Calculations on C₁₅H₁₀CsNO₄ (space group P2₁) with r2SCAN+rVV10 yield an electrons per atom (filled shells, Cs 5p) of 6.0, a band centre from the valence band top (filled shells, Cs 5p) of -6.53 eV, an electrons per atom (filled shells, C 2p) of 2.7, a band centre from the valence band top (filled shells, C 2p) of -5.13 eV, an electrons per atom (filled shells, O 2p) of 4.7 and a band centre from the valence band top (filled shells, O 2p) of -2.82 eV. With r2SCAN+SOC, we obtain for FeIrMn₂ (space group I4̄m2) a magnetic anisotropy constant of 5.08 MJ/m³, a magnetic anisotropy energy of 0.57 meV per magnetic atom, a magnetic anisotropy field of 18 T, a magnetic hardness parameter of 3.62, a bound on the energy product of 97 kJ/m³ and a spin magnetisation of 0.70 T. With r2SCAN+rVV10, we obtain for BaISb (space group Cmcm) a formation energy of -1.5 eV per atom. Calculations on Zn4AsNI2 (space group I-4) with HSE yield a calculated band gap of 2.2 eV. With r²SCAN, we obtain for MoNbTa₆ (space group Cmmm) a formation energy of 0.0 eV per atom. With r²SCAN, we obtain for RhRuSbSc (space group F4̄3m) a plasma frequency of 3.28 eV, a rms Fermi velocity of 4.19 ×10⁵ m/s, a resistivity times mean free path of 20.0 ×10⁻¹⁶ Ω m² and a spin polarisation of current of 96 %. Calculations on NaP₃Zn₄ (space group R3̄m) with r²SCAN yield an elastic constant (C11) of 150 GPa, an elastic constant (C12) of 48.2 GPa, an elastic constant (C13) of 22.9 GPa, an elastic constant (C33) of 74.0 GPa, an elastic constant (C44) of 25.0 GPa and an elastic constant (C14) of 2.0 GPa. With r²SCAN, we obtain for Sc2TlP (space group R-3m) a mean Bader basin volume (Sc) of 12.0 Å³, a mean Bader basin volume (Tl) of 36.7 Å³ and a mean Bader basin volume (P) of 27.4 Å³.